Relaxed structures from a DFT study of an O vacancy near the interface of SiO2 on GaN(1-100)

They can include metastable forms and reference structures, such as a clean host or a free molecule. Learned potentials proposed many of the starting structures, and made any amorphous part.

A periodic cell (Ga80H4N80O69Si35, charge +2), relaxed in HSE06:
268
Lattice="12.7344 0 0 0 10.3688 0 -0.7418 0.9081 25.2844" pbc="T T T"
N 10.898 4.685 0.429
Ga 10.908 2.713 0.599
N 4.575 4.812 0.643
Ga 10.938 7.919 0.64
Ga 1.396 8.036 0.584
N 10.855 9.875 0.646
N 1.461 10.028 0.608
Ga 1.409 2.784 0.703
N 7.716 4.605 0.721
N 1.4 4.735 0.684
Ga 7.739 8.001 0.703
Ga 4.594 2.859 0.813
Ga 4.549 8.03 0.787
N 4.619 9.988 0.836
Ga 7.732 2.686 0.949
N 7.696 9.966 0.919
Ga 12.521 0.227 1.494
Ga 9.346 5.353 1.548
Ga 12.486 5.415 1.469
N 12.513 2.177 1.589
Ga 2.973 5.469 1.597
N 9.351 7.301 1.631
N 12.557 7.368 1.587
Ga 9.35 0.199 1.718
Ga 2.986 0.266 1.692
N 9.406 2.144 1.735
N 2.985 2.217 1.704
Ga 6.168 5.412 1.657
N 2.918 7.411 1.673
N 6.154 7.354 1.692
Ga 6.145 0.251 1.838
N 6.115 2.191 1.849
Ga 12.519 2.819 3.42
N 9.361 4.77 3.434
N 12.518 4.782 3.364
Ga 12.542 8.002 3.417
N 12.537 9.967 3.388
Ga 2.977 2.848 3.511
Ga 9.381 2.817 3.522
N 2.981 4.805 3.451
N 6.16 4.796 3.511
Ga 2.949 8.019 3.495
Ga 6.163 7.993 3.519
Ga 9.362 7.966 3.459
N 9.362 9.925 3.532
N 2.974 9.976 3.514
Ga 6.157 2.846 3.612
N 6.155 9.943 3.624
Ga 1.364 5.427 4.342
Ga 10.96 5.418 4.345
Ga 1.362 0.248 4.37
Ga 7.781 0.226 4.446
Ga 10.971 0.222 4.376
N 1.366 2.205 4.402
N 10.971 2.18 4.428
Ga 4.557 5.44 4.404
Ga 7.779 5.42 4.388
N 1.365 7.379 4.426
N 4.545 7.386 4.438
N 7.772 7.365 4.426
N 10.969 7.368 4.397
Ga 4.548 0.245 4.457
N 4.546 2.2 4.481
N 7.784 2.187 4.465
Ga 1.379 2.842 6.224
Ga 10.955 2.837 6.239
N 1.386 4.798 6.22
N 7.778 4.794 6.25
N 10.961 4.794 6.219
Ga 1.384 8.023 6.247
Ga 7.775 8.017 6.247
Ga 10.968 8.016 6.225
N 1.384 9.98 6.235
N 10.963 9.971 6.238
Ga 4.569 2.849 6.28
Ga 7.784 2.84 6.273
N 4.574 4.803 6.264
Ga 4.561 8.023 6.263
N 4.561 9.975 6.295
N 7.777 9.969 6.286
Ga 2.971 5.443 7.145
Ga 6.184 5.439 7.149
Ga 9.378 5.436 7.146
Ga -0.197 10.618 7.147
Ga 6.175 10.621 7.149
N -0.198 2.204 7.181
N 2.968 2.205 7.179
N 6.178 2.21 7.193
N 9.371 2.207 7.205
Ga -0.196 5.438 7.15
N -0.185 7.389 7.217
N 2.967 7.396 7.224
N 6.165 7.389 7.179
N 9.38 7.389 7.167
Ga 2.964 10.62 7.158
Ga 9.377 10.62 7.156
Ga -0.21 2.859 8.987
Ga 2.987 2.853 8.981
Ga 6.199 2.866 9.002
Ga 9.362 2.862 9.025
N -0.187 4.815 9.03
N 2.988 4.811 9.017
N 6.199 4.818 9.021
N 9.386 4.811 9.003
Ga -0.177 8.029 9.046
Ga 6.179 8.032 8.994
Ga 9.387 8.046 8.979
N -0.197 9.981 9.007
N 2.98 9.99 9.03
N 6.181 9.984 8.993
N 9.369 10.002 9.01
Ga 2.978 8.036 9.056
N 1.393 2.206 9.897
N 4.595 2.215 9.918
Ga 7.814 5.448 9.926
Ga 1.398 5.468 9.915
Ga 4.601 5.455 9.878
N 7.787 7.402 9.883
Ga 1.37 10.615 9.89
Ga 4.611 10.627 9.861
Ga 10.954 10.645 9.914
Ga 7.763 10.664 9.886
N 7.759 2.249 9.99
N 10.955 2.233 9.963
Ga 10.948 5.45 9.954
N 4.576 7.404 9.994
N 10.966 7.403 9.966
N 1.416 7.41 10.096
Ga 1.388 2.891 11.666
Ga 4.605 2.864 11.713
Ga 7.806 8.098 11.656
N 4.619 9.975 11.745
N 7.732 10.048 11.703
N 10.966 10.007 11.745
Ga 7.746 2.897 11.839
Ga 10.955 2.901 11.781
N 1.43 4.847 11.808
N 4.612 4.819 11.764
N 7.847 4.832 11.782
N 10.943 4.845 11.817
Ga 4.644 8.038 11.824
Ga 10.952 8.056 11.774
N 1.376 9.941 11.794
Ga 1.378 8.015 11.985
Ga 3 10.637 12.328
N 2.966 2.149 12.521
Ga 3.039 5.518 12.516
N -0.133 2.217 12.642
Ga 6.258 5.471 12.649
N 6.282 7.407 12.633
Ga 9.346 10.644 12.608
N 9.363 2.206 12.668
N 9.335 7.478 12.676
Ga -0.226 10.621 12.729
N 6.098 2.241 12.844
Ga -0.22 5.447 12.769
Ga 9.379 5.491 12.846
Ga 6.202 10.632 12.75
N -0.241 7.389 12.903
N 3.116 7.375 13.058
H 9.401 2.48 13.65
O 6.369 4.588 14.224
O 6.057 9.592 14.234
O 9.138 9.841 14.198
Si 3.004 2.223 14.268
Si 0.05 2.883 14.257
O -0.098 4.464 14.275
Si 6.375 8.026 14.293
Si 9.223 8.249 14.278
O -0.159 9.682 14.282
Si 5.756 3.137 14.38
O 4.115 3.355 14.525
Si 12.168 8.152 14.517
O 9.583 5.11 14.614
H 3.445 0.865 14.698
O 1.542 2.514 14.807
Si 3.607 7.448 14.84
O 5.196 7.13 14.949
O 7.833 7.669 14.909
O 10.626 7.862 14.948
O 11.666 2.04 15.032
O 2.837 6.269 15.644
O 3.506 8.904 15.562
O 6.121 2.266 15.665
O 0.202 7.434 15.716
O 8.142 3.677 16.197
Si 9.425 4.642 16.151
Si 11.379 2.316 16.607
O 10.684 3.755 16.662
Si 7.154 2.628 16.874
O 10.511 1.089 17.154
O 7.9 1.256 17.22
Si 3.748 9.084 17.212
O 0.079 2.39 17.317
O 9.25 5.735 17.324
Si 2.708 6.262 17.31
Si 0.001 7.457 17.346
O 2.586 10.148 17.573
O 3.566 7.563 17.746
O 1.181 6.442 17.791
O 0.205 9.005 17.757
O 5.124 9.577 17.915
O 3.305 4.937 17.982
O 11.345 7.009 17.976
Si 9.213 1.027 18.116
O 6.457 3.231 18.186
Si 9.969 6.43 18.602
Si 1.339 9.806 18.566
O 9.11 9.967 18.779
Si 0.442 2.31 18.892
O 8.886 7.488 19.134
O 0.78 0.772 19.244
O 9.369 2.218 19.205
O 1.688 3.243 19.162
Si 3.06 4.022 19.315
O 4.242 2.955 19.468
Si 5.572 9.887 19.484
O 6.035 1.054 19.596
Si 5.812 2.637 19.555
O 1.924 8.773 19.633
O 11.916 2.839 19.725
Si 8.516 8.89 19.812
O 10.372 5.563 19.924
O 6.891 9.029 19.919
Si 10.518 2.35 20.358
O 4.271 9.703 20.447
O 2.963 4.897 20.658
O 10.765 0.875 20.915
O 6.489 3.276 20.876
Si 2.961 8.815 20.863
O 3.563 7.371 21.12
O 8.135 5.313 21.185
O 5.441 5.629 21.204
O 9.348 9.066 21.209
Si 9.729 5.041 21.328
O 10.029 3.45 21.422
Si 3.876 5.878 21.539
Si 6.702 4.702 21.605
O 12.021 9.013 21.753
Si 10.642 9.889 21.777
O 2.012 9.255 22.074
O 10.325 5.704 22.716
Si 0.545 9.336 22.764
O 3.484 5.706 23.114
O 0.278 10.913 23.121
O 6.719 4.659 23.223
O 10.495 10.405 23.294
O 8.201 11.028 23.842
O 2.617 0.875 23.86
O 5.419 11.049 23.903
O 8.274 6.606 23.975
Si 9.879 6.436 24.106
O 5.618 6.794 24.133
O 0.555 8.465 24.12
Si 9.736 1.021 24.285
Si 1.088 1.292 24.268
Si 6.904 5.855 24.278
O 10.087 2.582 24.374
O 0.799 2.855 24.386
Si 4.028 6.573 24.362
O 10.464 7.887 24.373
Si 4.022 1.282 24.51
O 3.451 8.046 24.521
H 7.027 8.708 24.475
Si 6.85 1.148 24.558
O 4.07 2.873 24.561
O 6.938 2.717 24.684
H 0.693 5.966 24.999

A periodic cell (Ga160H8N160O139Si70, charge +2), relaxed in HSE06:
537
Lattice="12.7344 10.3688 0 -12.7344 10.3688 0 -0.7418 0.9081 25.2844" pbc="T T T"
N -1.844 4.699 0.428
N -1.847 15.05 0.412
Ga -1.828 2.723 0.599
N 4.569 4.823 0.642
Ga 1.386 8.04 0.597
N -1.877 9.88 0.623
N -11.273 10.036 0.612
N 1.465 10.029 0.605
Ga -1.829 13.079 0.581
N 4.572 15.201 0.636
Ga -1.795 18.288 0.63
Ga 1.397 18.413 0.605
Ga 1.405 2.791 0.698
N -5.027 4.605 0.703
N 1.393 4.743 0.682
Ga -1.805 7.93 0.657
Ga -4.997 8.01 0.704
Ga 7.736 8.015 0.696
N 10.85 9.879 0.667
Ga 1.407 13.158 0.69
N -5.028 14.984 0.712
N 1.4 15.11 0.672
Ga 4.543 8.042 0.789
Ga -8.181 8.052 0.81
N -8.113 10.007 0.841
N 4.618 9.999 0.825
Ga -8.141 13.237 0.811
Ga 4.592 13.243 0.804
N -5.037 9.977 0.913
N 7.697 9.983 0.908
Ga -5.003 13.064 0.937
Ga 7.73 13.06 0.943
Ga -0.215 0.234 1.501
Ga -3.402 5.359 1.545
Ga -0.255 5.422 1.473
Ga -0.214 10.6 1.487
Ga -3.393 15.727 1.537
Ga -0.252 15.786 1.456
N -0.223 2.186 1.585
Ga 2.966 5.476 1.597
N -3.39 7.307 1.638
N -0.186 7.372 1.597
N -0.223 12.549 1.573
Ga 2.969 15.846 1.595
N -3.388 17.675 1.617
N -0.183 17.739 1.583
Ga -6.566 5.421 1.653
Ga 6.165 5.423 1.652
N -6.575 7.364 1.697
N 2.913 7.417 1.675
N 6.151 7.366 1.685
Ga -9.748 10.645 1.697
Ga -3.382 10.573 1.71
Ga 2.987 10.645 1.689
Ga 9.345 10.576 1.725
N -3.329 12.518 1.721
N 9.404 12.522 1.729
N -9.752 12.596 1.697
N 2.984 12.595 1.691
N 2.921 17.788 1.68
Ga -6.584 10.631 1.841
Ga 6.143 10.63 1.832
N -6.617 12.57 1.839
N 6.112 12.569 1.837
N -0.218 15.153 3.344
Ga -0.218 2.821 3.418
N -3.379 4.774 3.426
N -0.222 4.786 3.363
N 2.978 4.809 3.446
Ga -0.196 8.007 3.426
N -0.2 9.97 3.377
Ga -0.217 13.19 3.409
N -3.375 15.141 3.415
N 2.982 15.179 3.44
Ga -0.194 18.373 3.415
N -0.197 20.34 3.384
Ga -3.358 2.821 3.518
Ga 2.976 2.851 3.507
Ga -9.784 8.024 3.504
Ga -6.567 7.998 3.527
Ga -3.376 7.971 3.469
Ga 2.946 8.026 3.498
Ga 6.163 8.001 3.516
Ga 9.361 7.97 3.452
N -3.37 9.928 3.523
N 9.357 9.928 3.531
N -9.759 9.982 3.51
N 2.973 9.981 3.504
Ga -3.352 13.187 3.511
Ga 2.975 13.223 3.503
N -6.573 15.17 3.498
N 6.164 15.171 3.501
N -6.574 9.948 3.619
N 6.154 9.949 3.613
Ga -6.574 13.219 3.607
Ga 6.156 13.221 3.606
Ga -1.785 5.422 4.342
Ga 1.36 5.431 4.335
Ga -1.775 15.788 4.332
Ga 1.362 15.798 4.333
N -1.767 2.182 4.415
N 1.365 2.208 4.39
Ga -4.956 5.424 4.394
Ga 4.56 5.444 4.391
N -8.185 7.391 4.434
N -4.96 7.369 4.433
N -1.767 7.37 4.403
N 1.364 7.38 4.426
N 4.544 7.388 4.431
N 7.771 7.368 4.414
Ga -11.372 10.617 4.372
Ga -1.763 10.593 4.378
Ga 1.36 10.621 4.366
Ga 7.777 10.6 4.449
Ga 10.971 10.591 4.376
N -1.765 12.549 4.413
N 1.363 12.575 4.383
Ga -4.951 15.792 4.378
Ga 4.558 15.814 4.4
N -1.769 17.739 4.383
N 1.363 17.751 4.415
Ga -8.182 10.614 4.46
Ga -4.95 10.596 4.452
Ga 4.547 10.62 4.455
N -8.187 12.572 4.466
N -4.947 12.557 4.45
N 4.545 12.574 4.464
N 7.783 12.56 4.455
Ga -1.788 2.828 6.231
Ga 1.377 2.833 6.217
N -4.95 4.796 6.247
N -1.786 4.789 6.212
N 1.383 4.795 6.211
N 4.585 4.796 6.242
Ga -1.77 8.017 6.237
Ga 7.778 8.019 6.242
N -11.349 9.982 6.223
N -1.768 9.967 6.234
N 1.382 9.977 6.221
N 10.966 9.971 6.227
Ga -1.778 13.202 6.233
Ga 1.377 13.212 6.214
N -4.951 15.16 6.227
N -1.773 15.159 6.19
N 1.384 15.168 6.193
N 4.579 15.174 6.245
Ga -1.762 18.383 6.219
Ga 1.387 18.39 6.245
Ga -8.17 8.024 6.268
Ga -4.96 8.017 6.263
Ga 1.385 8.028 6.251
Ga 4.565 8.029 6.261
N -8.169 9.977 6.286
N -4.956 9.968 6.285
N 4.558 9.975 6.281
N 7.774 9.971 6.279
Ga -8.158 13.206 6.272
Ga -4.946 13.204 6.265
Ga 4.568 13.221 6.272
Ga 7.781 13.21 6.271
Ga -0.215 5.435 7.114
Ga 2.991 5.44 7.097
Ga -6.538 15.808 7.133
Ga -3.348 15.798 7.13
Ga -0.196 15.803 7.137
Ga 2.97 15.813 7.133
N -3.352 17.752 7.148
N -0.204 2.2 7.158
Ga -6.552 5.441 7.153
Ga -3.362 5.433 7.17
N -6.568 7.392 7.181
N -3.35 7.383 7.178
N -0.178 7.379 7.227
N 2.967 7.385 7.222
N 6.165 7.388 7.165
Ga -9.767 10.609 7.164
Ga -6.563 10.612 7.169
Ga -3.356 10.613 7.166
Ga -0.191 10.616 7.156
Ga 2.962 10.624 7.157
Ga 6.168 10.624 7.155
Ga 9.379 10.616 7.154
N -9.768 12.573 7.157
N -6.551 12.573 7.172
N -3.363 12.568 7.192
N -0.199 12.566 7.16
N 2.965 12.574 7.151
N 6.178 12.579 7.171
N 9.372 12.575 7.196
N -0.184 17.758 7.201
N 2.969 17.768 7.208
Ga -0.192 20.974 7.153
Ga -0.229 2.823 8.968
N -3.335 4.806 9.028
N -0.192 4.792 9.023
N 3.008 4.791 8.995
Ga -6.568 8.031 9.015
Ga -3.351 8.034 9.002
Ga 6.186 8.045 8.988
N -9.751 9.989 9.007
N -6.566 9.984 9.002
N -3.364 9.988 9.011
N -0.18 9.971 9.003
N 2.976 9.981 9
N 6.168 9.988 8.985
N 9.378 9.992 8.993
Ga -9.741 13.186 8.968
Ga -6.532 13.219 8.988
Ga -3.37 13.213 9.024
Ga -0.202 13.218 8.978
Ga 2.983 13.228 8.965
Ga 6.188 13.235 8.992
Ga 9.361 13.222 9.028
N -6.528 15.177 8.984
N -3.339 15.163 8.972
N -0.192 15.174 8.985
N 2.984 15.184 8.972
N 6.202 15.187 8.999
Ga -3.332 18.404 8.969
Ga -0.16 18.392 9.047
N -0.184 20.35 8.998
Ga -0.187 8.041 9.062
Ga 3.006 8.056 9.058
Ga 2.982 18.401 9.059
Ga 1.412 5.542 9.632
N 1.373 2.202 9.851
Ga -4.94 5.433 9.946
Ga 4.631 5.474 9.857
N -4.947 7.389 9.889
N 7.795 7.386 9.851
Ga -11.333 10.554 9.944
Ga -8.155 10.594 9.93
Ga -4.98 10.645 9.9
Ga -1.769 10.624 9.921
Ga 1.401 10.606 9.937
Ga 4.579 10.635 9.896
Ga 10.966 10.619 9.916
Ga 7.763 10.654 9.868
N -8.137 12.571 9.872
N -1.779 12.579 9.942
N 1.393 12.559 9.859
N 4.589 12.584 9.87
Ga -4.905 15.802 9.891
Ga -1.773 15.795 9.938
Ga 1.397 15.84 9.898
Ga 4.586 15.829 9.879
N -1.761 17.752 9.944
N -1.779 2.221 9.966
Ga -1.775 5.437 10.001
N -8.16 7.415 9.996
N -1.756 7.382 9.978
N 4.585 7.412 9.987
N -4.98 12.604 9.982
N 7.762 12.607 9.959
N 1.438 7.362 10.129
N 1.422 17.789 10.078
Ga 1.34 2.719 11.634
Ga 7.834 8.086 11.626
Ga 1.407 13.259 11.632
N 4.658 4.831 11.689
Ga -4.947 8.076 11.672
N -5.011 10.034 11.715
N -1.76 9.965 11.74
N 4.567 10.016 11.721
N 7.754 10.021 11.671
N 10.973 9.968 11.732
Ga -8.149 13.211 11.657
Ga 4.582 13.239 11.674
N -4.862 15.181 11.734
N 1.397 15.216 11.704
N 4.602 15.193 11.681
Ga -1.781 2.869 11.802
N -4.904 4.804 11.802
Ga -1.757 8.017 11.799
Ga 4.656 8.117 11.82
N -11.32 9.949 11.785
N 1.408 9.938 11.762
N -8.168 9.988 11.766
Ga -5.004 13.248 11.843
Ga -1.77 13.237 11.772
Ga 7.737 13.232 11.82
N -1.791 15.181 11.791
Ga -1.747 18.383 11.765
N -1.709 4.821 11.859
Ga -8.127 8.04 11.864
Ga 1.435 18.38 12.014
Ga 1.416 8.046 12.054
N -9.765 12.534 12.467
N 2.975 12.608 12.519
Ga 3.213 5.598 12.602
N -6.456 7.366 12.639
N 6.298 7.412 12.591
Ga -3.383 10.612 12.609
Ga 9.354 10.612 12.595
N -0.134 12.536 12.597
Ga 3.016 15.786 12.646
Ga -6.435 15.856 12.572
N -3.382 17.817 12.646
N -0.171 2.141 12.684
N 1.698 4.492 12.697
N -3.389 7.449 12.668
Ga -6.59 10.612 12.739
Ga -0.181 10.578 12.698
Ga 2.99 10.644 12.718
Ga 6.173 10.594 12.671
N -3.381 12.547 12.651
N 6.123 12.543 12.736
N 9.359 12.547 12.661
Ga -0.176 15.745 12.733
Ga 6.183 15.774 12.668
Ga -0.192 20.888 12.725
Ga -3.369 5.467 12.832
Ga -9.739 10.585 12.773
N -6.687 12.624 12.841
Ga -3.336 15.834 12.81
N -0.191 7.301 12.949
N -0.221 17.695 12.887
Ga -0.182 5.347 13.016
N 3.171 7.426 13.116
N 3.123 17.74 13.104
H -3.319 12.823 13.631
H 9.365 12.816 13.646
Si 2.608 3.216 13.768
O 2.901 14.819 14.14
O -6.343 14.986 14.149
O -6.634 9.574 14.233
O 6.103 9.576 14.187
O -3.538 9.802 14.203
O 9.198 9.801 14.186
H 2.917 10.264 14.19
Si 0.053 13.153 14.233
Si 2.912 13.238 14.166
O -0.145 14.733 14.237
O 5.994 14.805 14.187
Si -0.047 2.764 14.331
Si -6.35 8.002 14.289
Si 6.417 8.017 14.253
Si -3.497 8.209 14.277
O -0.185 9.625 14.262
H -9.819 10.374 14.278
Si 5.78 13.236 14.347
Si -7.081 13.598 14.316
Si -3.478 18.577 14.253
O -0.151 19.947 14.278
O -0.549 4.276 14.429
O -8.712 14.054 14.357
Si -0.559 8.102 14.54
Si -0.548 18.418 14.507
O -3.453 5.119 14.608
O -3.233 15.446 14.585
O 1.528 2.67 14.798
O 1.517 12.674 14.772
O 4.295 12.731 14.816
O 5.259 7.114 14.935
Si 3.687 7.499 14.91
O 7.863 7.644 14.883
O -4.889 7.658 14.917
O -2.102 7.778 14.949
Si 3.637 17.818 14.895
O -2.098 18.141 14.933
O -7.508 7.098 14.959
O -1.127 12.343 14.977
O -0.896 1.717 15.178
O 6.705 12.583 15.464
O -9.096 8.886 15.672
O 3.667 8.905 15.712
O -6.805 12.8 15.675
O 0.189 17.685 15.725
O 2.921 6.34 15.754
O 0.193 7.372 15.752
O 2.872 16.766 15.842
Si -3.468 4.641 16.142
Si -3.417 15.054 16.134
O -2.63 3.261 16.226
O -4.838 14.318 16.295
Si -1.452 12.64 16.532
Si -1.525 2.178 16.595
O -2.293 13.991 16.602
O 7.798 14.586 16.658
Si -5.707 13.111 16.852
Si 7.153 13.14 16.917
O -4.837 11.774 17.05
O -2.241 11.39 17.157
O -0.026 12.857 17.236
O -2.937 5.656 17.274
Si -8.913 9.126 17.282
Si 3.884 9.125 17.332
O 10.582 11.254 17.307
O -3.376 16.19 17.284
Si 0.052 17.848 17.348
Si 2.81 6.33 17.419
Si 0.113 7.54 17.383
O 8.054 11.913 17.387
O -0.351 2.845 17.462
Si 2.757 16.726 17.472
O 0.4 9.115 17.596
O -10.038 10.245 17.61
O 0.32 19.418 17.604
O 2.78 10.246 17.698
O 1.27 6.508 17.858
O 3.635 7.626 17.911
O 1.208 16.867 17.91
O -7.522 9.61 17.967
O 5.269 9.567 18.048
Si -3.606 11.413 18.026
O 3.564 18.042 17.963
O 3.437 5.015 18.095
O 6.055 13.383 18.06
O -1.333 17.494 18.062
O -1.224 7.23 18.2
O -6.361 13.534 18.249
O 3.371 15.406 18.165
Si 9.296 11.479 18.267
Si -11.382 9.931 18.459
Si 1.423 9.932 18.529
Si -2.586 6.465 18.622
Si -2.73 16.883 18.594
O -3.824 9.979 18.66
Si 0.364 12.783 18.799
Si 0.356 2.488 18.871
O 1.689 3.333 18.942
O -12.073 11.284 18.94
O -3.797 7.461 19.012
O 8.953 10.137 19.011
O 0.791 11.267 19.138
O 1.549 13.791 19.082
O -3.813 17.961 19.106
O -3.452 12.556 19.169
O 9.645 12.718 19.247
Si 3.081 3.985 19.313
Si 2.991 14.381 19.376
O -8.557 13.193 19.48
O 4.04 13.175 19.543
Si -7.13 9.83 19.552
Si 5.598 9.844 19.643
Si -6.975 12.933 19.615
Si 5.631 12.937 19.55
O -0.911 13.245 19.65
Si -4.22 8.845 19.725
O 1.838 8.906 19.679
O -6.67 11.366 19.743
O 1.805 19.391 19.687
O 5.985 11.396 19.82
Si 8.513 8.909 19.927
O -2.407 15.977 19.917
O -2.31 5.597 19.977
O -5.834 8.923 19.961
O -0.613 2.894 20.082
O 6.895 8.978 20.127
Si -2.285 12.717 20.293
Si -2.084 2.402 20.517
O -8.443 9.6 20.491
O 4.268 9.579 20.547
O 2.962 4.72 20.74
O 6.381 13.767 20.731
Si -9.832 8.809 20.835
O 2.957 15.12 20.802
Si 2.894 8.765 20.877
O -1.972 11.251 20.853
O -6.339 13.657 20.914
O 3.327 17.648 20.94
O 3.343 7.245 21.002
O 10.768 11.258 21.023
O -3.339 9.048 21.09
O -4.609 5.331 21.158
O 5.387 5.672 21.217
O -4.656 15.692 21.158
O 5.402 16.121 21.212
Si -3.011 5.075 21.349
O 9.399 9.019 21.295
Si -3.058 15.415 21.296
O -2.778 13.818 21.362
O -2.7 3.494 21.524
Si 3.804 5.829 21.537
Si 6.652 15.139 21.539
Si 3.812 16.259 21.529
Si -6.09 15.095 21.601
O -0.715 9.014 21.741
Si -2.089 9.896 21.715
O -0.683 19.367 21.785
Si -2.058 20.242 21.843
O -10.68 9.197 22.141
O 2.004 9.176 22.143
O -2.414 5.758 22.724
O -2.458 16.054 22.698
Si 0.522 9.309 22.784
Si 0.577 19.681 22.792
O 3.449 5.726 23.126
O -12.434 10.895 23.124
O 0.274 10.891 23.132
O 3.448 16.164 23.115
O -2.269 10.418 23.229
O 6.681 15.045 23.164
O -6.047 15.051 23.219
O 10.527 10.372 23.368
O -4.541 11.028 23.833
O 8.215 11.041 23.838
O 2.621 11.254 23.847
O -7.317 11.06 23.902
O 5.426 11.071 23.894
O -10.113 11.258 23.865
O -4.477 6.598 23.964
O -4.478 16.993 23.968
Si -2.872 6.461 24.116
O -7.118 6.807 24.131
O 5.6 6.815 24.133
O 0.498 8.444 24.144
Si -2.873 16.8 24.091
O 0.557 18.818 24.152
Si -5.849 5.845 24.252
Si -3 11.388 24.256
Si 9.746 11.39 24.308
Si -11.644 11.664 24.272
Si 1.09 11.657 24.263
Si -5.849 16.244 24.273
O -2.63 2.58 24.382
O 0.791 2.857 24.382
Si 4.012 6.588 24.366
O -2.31 7.918 24.381
O -2.648 12.949 24.353
O 0.794 13.219 24.375
Si 4.026 16.985 24.369
O -2.273 18.242 24.365
O -9.262 8.095 24.533
O 3.434 8.061 24.524
H -5.7 8.713 24.476
H 7.016 8.728 24.466
Si 6.859 11.536 24.548
Si -8.709 11.663 24.514
Si 4.024 11.664 24.5
Si -5.884 11.527 24.553
O -8.66 13.255 24.557
O 4.071 13.255 24.552
O -5.789 13.097 24.67
O 6.952 13.107 24.666
H 0.683 5.98 25
H 0.696 16.348 24.989
